DFT results

antimony trifluoride [Pnma, orthorhombic] by PBE (remark: doubtful) → directional harmonic mean hole mass ⟨1/m<sub>h</sub>*⟩⁻¹ 4.905 mₑ
SnSi<sub>4</sub>C<sub>5</sub> [R3m, rhombohedral] by PW91 → directional harmonic mean hole mass ⟨1/m<sub>h</sub>*⟩⁻¹ 0.611 mₑ
C5HfN8 [I-4] by PBEsol → directional harmonic mean hole mass ⟨1/m<sub>h</sub>*⟩⁻¹ 2.983 mₑ
SnSi<sub>3</sub>C<sub>4</sub> [P-43m, cubic], +0.8% uniaxial deformation along [111] by r²SCAN → directional harmonic mean hole mass ⟨1/m<sub>h</sub>*⟩⁻¹ 0.587 mₑ, E(ε) − E(0) 1.044 meV/atom, longitudinal stress in uniaxial tension (+) or compression (−) 3.593 GPa
aluminum selenide [R-3c, rhombohedral], constrained to the Al<sub>2</sub>S<sub>3</sub> lattice by PBE → directional harmonic mean hole mass ⟨1/m<sub>h</sub>*⟩⁻¹ 0.453 mₑ
GeSi<sub>3</sub>O<sub>8</sub> [C2/m, monoclinic] by PBEsol → directional harmonic mean hole mass ⟨1/m<sub>h</sub>*⟩⁻¹ 1.250 mₑ
Mo<sub>4</sub>SeTe<sub>7</sub> [P3m1, trigonal] by LDA → directional harmonic mean hole mass ⟨1/m<sub>h</sub>*⟩⁻¹ 1.300 mₑ
HfGeO4 [P-4m2] by r²SCAN (remark: doubtful) → directional harmonic mean hole mass ⟨1/m<sub>h</sub>*⟩⁻¹ 1.636 mₑ